β-W(110) surface, 11.6 Å slab by DFT-r2SCAN => surface formation energy 3.8 J/m2; vs lab value: W (Im-3m): mean surface energy 2.9 J/m² (crystal-vapour)
Ba2N2F (C2/c), (010) surface, 6.2 Å film by DFT-r2SCAN => surface formation energy 0.6 J/m2
Ta5W4Cu (P4/mmm), (110) surface, 6.8 Å film by DFT-HSE06 (remark: doubtful: it includes the strain energy of another functional's geometry) => surface formation energy 3.1 J/m2
Zr3TiAs4 (P3m1), (11-20) surface, 5.6 Å film by MACE-MPA-0 (machine-learned potential) => surface formation energy 1.3 J/m2
Ti5Si (Cmmm), (100) surface, 7.8 Å film by vdW-DF-cx (remark: doubtful: it includes the strain energy of another functional's geometry) => surface formation energy 2.1 J/m2
Pt4RhV5(101) surface (P4/mmm), 10.6 Å slab by DFT-r2SCAN (remark: doubtful: the cell, or its vacuum, may be too small for this result) => surface formation energy 2.7 J/m2
GaCuY2(110) surface (P4/mmm), 12.1 Å slab by DFT-r2SCAN => surface formation energy 1.1 J/m2
RhCu2Se4(001) surface (P2/m), 11.4 Å slab by DFT-HSE06 (remark: doubtful: it includes the strain energy of another functional's geometry) => surface formation energy 0.4 J/m2
SnCu2Tl2Se4(110) surface (Fmm2), 12.0 Å slab by SOGGA (remark: doubtful: it includes the strain energy of another functional's geometry) => surface formation energy 0.2 J/m2
TlHfS2F (P21/m), (100) surface, 15.0 Å film by DFT-HSE06 => surface formation energy 0.1 J/m2
CoFeBaP2(100) surface (I-4m2), 3.7 Å slab by DFT-HSE06 (remark: doubtful: it includes the strain energy of another functional's geometry) => surface formation energy 0.7 J/m2
Mg3Y3PtSi2 (P-62m), (10-10) surface, 18.6 Å film by SCAN+rVV10 (remark: doubtful: it includes the strain energy of another functional's geometry) => surface formation energy 1.5 J/m2
Co2Ga2Ge (P-3m1), (10-10) surface, 10.2 Å film by WC (remark: doubtful: it includes the strain energy of another functional's geometry) => surface formation energy 1.9 J/m2
Au2MgSrGe2(11-20) surface (P-3m1), 8.9 Å slab by DFT-r2SCAN => surface formation energy 0.9 J/m2
MgPtCuIn (F-43m), (110) surface, 4.5 Å film by DFT-PBEsol => surface formation energy 1.0 J/m2
Al4PtCa(110) surface (Cmcm), 12.1 Å slab by vdW-DF-cx (remark: doubtful: it includes the strain energy of another functional's geometry) => surface formation energy 1.5 J/m2